Calculated properties

PBEsol ΔSCF on r²SCAN geometries run on β-Ga2O3 (C2/m), S on O's site next to Zn on Ga's site, charge +3, on the Ga site with 6 O at 1.94 to 2.08 Å and the O site with 4 Ga at 1.87 to 2.07 Å, atom: S with 2 O at 1.59 Å, 1 Zn at 2.31 Å and 1 Ga at 2.45 Å, part of the defect (remark: such values missed their lab check, which had only other elements) finished: core-level S 2p binding-energy shift (relative to S on O's site at charge 0) = 5.31 eV
PBEsol ΔSCF on r²SCAN geometries run on diamond (C), sulfur-carbon pair (S_{C}–C_{i}), charge +2, atom: S with 5 C at 1.67 to 1.76 Å, part of the defect (remark: such values missed their lab check, which had only other elements; one k-point can split like atoms by about 0.3 eV) finished: core-level S 2p binding-energy shift (relative to S on C's site at charge +2) = -0.96 eV